DFT results

At the r2SCAN+U+rVV10 level, triclinic CrMoF7 (P-1) shows a calculated smallest valence-to-conduction band separation at the same k-point of 1.87 eV.